bare Ru(0001), reaction Ru(tmm)(CO)3 → C7H5O3Ru* + H* (by C-H scission; Ru(tmm)(CO)3 = tricarbonyl(trimethylenemethane)ruthenium) at a full inhibitor layer of butanoic acid (bound by nPrCOOH → C4H7O2* + ½ H2; 6.3 per nm²), less one molecule per cell,, 1.57 nm² cell, gas at 10 Pa by transition-state theory on rev-vdW-DF2//r2SCAN+rVV10 (remark: not checked against measurements; assumes that the H is carried off; from a constrained structure, not a true saddle; the inhibitors move aside, over an unknown barrier; the top may be a constrained point on the way into the layer; with estimated vibrations) => log10 of the net rate per site in s⁻¹ at 150 °C, ignoring competing reactions -25.1, log10 of the net rate per site in s⁻¹ at 250 °C, ignoring competing reactions -20.6, log10 of the net rate per site in s⁻¹ at 350 °C, ignoring competing reactions -17.6
clean (110) facet of Mo, reaction C8H17S* → C8H16 + SH* at a full inhibitor layer of 1-octanethiol (bound by OctSH → C8H17S* + ½ H2; 5.9 per nm²), surface cell area 1.54 nm² by r2SCAN+rVV10 (remark: this method missed its lab check on layers' densities and losses) => E_rxn, adsorbed final state 1.56 eV, reaction energy after desorption of the gaseous product 2.36 eV, ΔE_des (gaseous product) 0.80 eV
amorphous HfO2 with 6.7 OH per nm², reaction [C7H7N]H* + Hf(NMe2)4 → [C7H7N]Hf(NMe2)3* + HNMe2 (Hf(NMe2)4 = tetrakis(dimethylamido)hafnium) at a full inhibitor layer of p-toluidine (bound by toluidine + OH* → C7H8N* + H2O; 4.2 per nm²), less one molecule per cell,, 1.19 nm² cell by ωB97M-V//r2SCAN+rVV10 (remark: not checked against measurements; one patch of a glass that a learned potential made; other bonds change too) => reaction energy from the separated reactants to the adsorbed products 0.37 eV, ΔE, separated reactants → separated products -0.43 eV
bare TiN(100), reaction [CH3O]* + Mo(cht)(CO)3 → [CH3O]Mo(cht)(CO)2* + CO (Mo(cht)(CO)3 = tricarbonyl(cycloheptatriene)molybdenum) at a full inhibitor layer of trimethoxy(propyl)silane (bound by Si(nPr)(OMe)3 → SiC5H13O2* + CH3O*; 1.7 per nm²), less one molecule per cell,, 1.78 nm² cell, gas at 10 Pa by transition-state theory on r2SCAN+rVV10 (remark: not checked against measurements; a spectator ligand has slipped on or left its metal; the separated products may be too high; with estimated vibrations) => E_A (Arrhenius) for volatile product desorption at 250 °C 1.05 eV, base-10 logarithm of the Arrhenius A factor for release of the gaseous product from the surface, in s⁻¹, at 250 °C 16.9, decadic logarithm of the rate constant for release of the gaseous product from the surface in s⁻¹ at 250 °C 6.8
amorphous MoO3 with 4.1 OH/nm² (model of the native oxide on Mo), MoCl5 adsorbed on a full inhibitor layer of (dimethylamino)trimethylsilane (bound by SiMe3(NMe2) + H* → SiC3H9* + C2H7N; 2.7 per nm²), surface cell area 1.46 nm² by transition-state theory on optB88-vdW//r2SCAN+rVV10 (remark: not checked against measurements; a surface atom is drawn up, over an unknown barrier; one patch of a glass that a learned potential made; with estimated vibrations) => log10(k_des/s⁻¹) for molecular desorption at 250 °C 10.5, log10(k_des/s⁻¹) for molecular desorption at 400 °C 12.0, log10(k_des/s⁻¹) for molecular desorption at 550 °C 13.0
bare Ge(100), with buckled dimers (p(2×2)), reaction Si3H8 → SiH(SiH3)2* + H*, 1.28 nm² cell by r2SCAN+rVV10 (remark: not checked against measurements) => reaction energy from the separated reactants to the adsorbed products -2.07 eV
a-SiO2 with an OH site density of 4.1 sites/nm², reaction O-H* + MoCl5 → O-MoCl4* + HCl at a full inhibitor layer of benzoic acid (bound by PhCOOH + OH* → C7H5O2* + H2O; 3.4 per nm²), less one molecule per cell,, surface cell area 1.45 nm² by r2SCAN+rVV10 (remark: one patch of a glass that a learned potential made; the slab has a lower form) => Bader charge on the reacting O atom in the transition state -1.39 e, Bader charge on the reacting H atom in the transition state 0.47 e, Bader charge on the reacting Mo atom in the transition state 2.19 e, Bader charge on the reacting Cl atom in the transition state -0.40 e
clean (110) facet of W, reaction Hf(MeCp)2Me2 → Hf(MeCp)Me2* + MeCp* (Hf(MeCp)2Me2 = dimethylbis(methylcyclopentadienyl)hafnium) at a full inhibitor layer of acetylacetone (enol) (bound by Hacac → C5H7O2* + ½ H2; 2.7 per nm²), surface cell area 1.48 nm² by optB88-vdW//r2SCAN+rVV10 (remark: not checked against measurements; from a constrained structure, not a true saddle; the inhibitors move aside, over an unknown barrier) => saddle-point energy relative to the isolated reactants 6.89 eV, activation barrier from the adsorbed state 7.74 eV
clean (110) facet of Cu, reaction Ru(EtCp)2 → Ru(EtCp)* + EtCp* (Ru(EtCp)2 = bis(ethylcyclopentadienyl)ruthenium), surface cell area 1.08 nm² by RPBE//r2SCAN+rVV10 (remark: r2SCAN+rVV10 missed its lab check on barriers; the saddle covers only part of the step) => saddle-point energy relative to the isolated reactants 2.39 eV
Si(100)-(2×1), with one H on each dimer atom, carrying the product of Mo(MeCp)(CO)2(NO) → Mo(MeCp)(CO)(NO)* + CO, reaction MoH(MeCp)(CO)(NO)* + H2 → MoH2(CO)(NO)* + MeCpH, surface cell area 1.18 nm² by HSE06-D3(BJ)//r2SCAN+rVV10 (remark: not checked against measurements; other bonds change too) => reaction energy from the separated reactants to the adsorbed products 1.43 eV, ΔE_des (gaseous product) 1.61 eV
a-Si3N4 slab terminated by NH2 (4.3 nm⁻²) and NH (4.3 nm⁻²), MoCl5 adsorbed on a full inhibitor layer of phenol (bound by phenol → C6H5O* + H*; 1.7 per nm²), less one molecule per cell,, surface cell area 1.16 nm² by transition-state theory on HSE06-D3(BJ)//r2SCAN+rVV10 (remark: not checked against measurements; its electronic state is in doubt; one patch of a glass that a learned potential made; the slab has a lower form; with estimated vibrations) => molecular desorption activation energy from the local Arrhenius slope at 400 °C 1.68 eV, log10(k_des/s⁻¹) for molecular desorption at 250 °C 3.1, log10(k_des/s⁻¹) for molecular desorption at 400 °C 6.7, log10(k_des/s⁻¹) for molecular desorption at 550 °C 9.0
amorphous WO3 with 4.1 OH/nm² (model of the native oxide on W), reaction O-H* + MoCl5 → O-MoCl4* + HCl at a full inhibitor layer of acetic acid (bound by AcOH + OH* → C2H3O2* + H2O; 3.4 per nm²), surface cell area 1.46 nm² by r2SCAN+rVV10 (remark: an unconfirmed saddle; may be too low, as electrons probably enter the slab's coarsely sampled conduction band; one patch of a glass that a learned potential made) => Bader charge on the reacting O atom in the transition state -1.02 e, Bader charge on the reacting H atom in the transition state 0.51 e, Bader charge on the reacting Mo atom in the transition state 2.22 e, Bader charge on the reacting Cl atom in the transition state -0.50 e
clean (0001) facet of Co, reaction RuCpEt(CO)2 → Ru(C5H5)Et(CO)* + CO* (RuCpEt(CO)2 = dicarbonyl(cyclopentadienyl)(ethyl)ruthenium), surface cell area 0.84 nm² by rev-vdW-DF2//r2SCAN+rVV10 (remark: r2SCAN+rVV10 missed its lab check on barriers) => activation barrier from the adsorbed state 0.15 eV, saddle-point energy relative to the isolated reactants -1.84 eV
bare cubic TaN(100), distorted, reaction HfCp(OMe)3 → C8H13HfO3* + H* (by C-H scission, on the surface's metal atoms; HfCp(OMe)3 = (cyclopentadienyl)trimethoxohafnium), surface cell area 1.54 nm² by r2SCAN+rVV10 (remark: not checked against measurements; a structure isn't fully relaxed; its electronic state is in doubt; the ideal slab's distortion is peculiar to this cell) => reaction energy from the separated reactants to the adsorbed products -4.86 eV
NiSi(010) without adsorbates, in the Pnma convention that takes b as the shortest axis, reaction Ru(tmm)(CO)3 → Ru(tmm)(CO)2* + CO* (Ru(tmm)(CO)3 = tricarbonyl(trimethylenemethane)ruthenium) at a full inhibitor layer of butanethiol (bound by BuSH → C4H9S* + H*; 4.4 per nm²), supercell area 1.13 nm², p_gas = 10 Pa by transition-state theory on optB88-vdW//r2SCAN+rVV10 (remark: not checked against measurements; the slab has a lower form; with estimated vibrations) => log10 of the first-order rate constant for reaction of the adsorbed species, in s⁻¹, at 250 °C -8.4
hydroxylated wurtzite ZnO(0001), with 5.6 bridging OH per nm², reaction O-[C3H9Si]* + HfCl4 → O-HfCl3* + [C3H9Si]Cl at a full inhibitor layer of (dimethylamino)trimethylsilane (bound by SiMe3(NMe2) + H* → SiC3H9* + C2H7N; 2.8 per nm²), less one molecule per cell,, 1.44 nm² cell by optB88-vdW//r2SCAN+rVV10 (remark: not checked against measurements; other bonds change too; the polar slab has an unscreened field) => reaction energy from the separated reactants to the adsorbed products -1.61 eV, ΔE, separated reactants → separated products -1.41 eV
a-Al2O3 with an OH site density of 7.2 sites/nm², Mo(CO)6 adsorbed on a full inhibitor layer of octylphosphonic acid (bound by OctPO3H2 → OctPO3H2*; 4.5 per nm²), less one molecule per cell,, surface cell area 1.11 nm² by transition-state theory on optB88-vdW//r2SCAN+rVV10 (remark: not checked against measurements; one patch of a glass that a learned potential made; the reference layer relaxed to a lower form; the slab has a lower form; with estimated vibrations) => molecular desorption activation energy from the local Arrhenius slope at 250 °C 0.73 eV, log10(k_des/s⁻¹) for molecular desorption at 150 °C 7.7, log10(k_des/s⁻¹) for molecular desorption at 250 °C 9.4, log10(k_des/s⁻¹) for molecular desorption at 350 °C 10.5